First-principles data

Within RPBE//rev-vdW-DF2, an adlayer of CO on the Al-terminated (10$\bar{1}$1) surface of Ni$_2$Al$_3$ (slab cell with a surface area of 1.21 nm²) (remark: not checked against measurements; a forced packing, past saturation) is found to have a mean adsorption energy per adsorbate at 13.2 per nm² (negative values mean binding) of -0.13 eV.